Simulation summary

CuCdGaS3 (space group Cm) by r2SCAN meta-GGA → θD^el 300.2 K
Ca3AsBrCl2 (space group P4/mmm) by GAM → θD^el 306.9 K
LaAgOS (space group Cmme) by r2SCAN meta-GGA → θD^el 257.8 K
ordered YTe1.25Se0.75 (space group Fmm2) by PET-MAD-S 1.6 (machine-learned potential) → θD^el 210.9 K
Ag2PdZr (space group I4/mmm) by DFT (PBEsol) → θD^el 248.0 K
Al2Sc2GeO8 (space group C2/m) by MACE-MPA-0+D3(BJ) (machine-learned potential) → θD^el 624.7 K
PtAu2Zn (space group P4mm) by DFT (PBEsol) → θD^el 203.7 K
NaO3 (space group P2_1) by DFT (PBEsol) → θD^el 214.8 K
Cd2SrF6 (space group P-31m) by WC → θD^el 279.9 K
ScSrBa2 (space group F-43m) by DFT (PBEsol) → θD^el 151.2 K
ZrLa2CaO6 (space group R-3) by SG4 → θD^el 425.0 K
Ca2N2H (space group C2/c) by DFT (PBEsol) → θD^el 477.1 K